compound & space group & case & functional & remark & result \\
\hline
CdAl₄SbAs₃Se & Pm, monoclinic & - & PBEsol & - & volumetric mass density 4.284 g/cm³; average distance from each atom to its closest neighbor 2.483 angstrom; lattice constant a 7.139 angstrom; unit-cell parameter b 4.136 angstrom; cell length c 17.12 angstrom; β (conventional cell) 97.87 degrees \\
PdAu₅In₂ & Pbam, orthorhombic & neutral vacant Pd site, periodic cell with 32 atoms & HSE03 & - & density of states within about 0.4 eV of the Fermi energy 0.297 states/eV per atom \\
IrNiCu₂Al₄ & Cmm2, orthorhombic & neutral Ir-on-Ni antisite defect, periodic cell with 32 atoms & PBEsol & - & density of states within about 0.4 eV of the Fermi energy 0.243 states/eV per atom \\
ordered Cd₀.₂₅Zn₀.₇₅O & I-42m, tetragonal & - & r²SCAN & - & CBM effective mass 0.13 m_0 \\
V₅WRu₄ & P4/mmm, tetragonal & (110) facet, 4.2 Å thick layer & PBEsol & doubtful & density of states within about 0.2 eV of the Fermi energy 1.100 states/eV per atom \\
ZrNi₂Si₂ & I4/mmm, tetragonal & Ga incorporated on the Si sublattice, 25% Ga doping & PBEsol & - & density of states within about 0.4 eV of the Fermi energy 0.677 states/eV per atom \\
Li2PbGeS3Se & Cm & neutral Ge-on-Pb antisite, 32-atom cell & r²SCAN & - & calculated largest energy gap near the Fermi level 2.139 eV; calculated energy gap between occupied and unoccupied states 2.139 eV \\
Ti₄VGa₃ & I4/mcm, tetragonal & (101) facet, 11.0 Å thick layer & PBEsol & - & specific surface energy 2.13 J/m² \\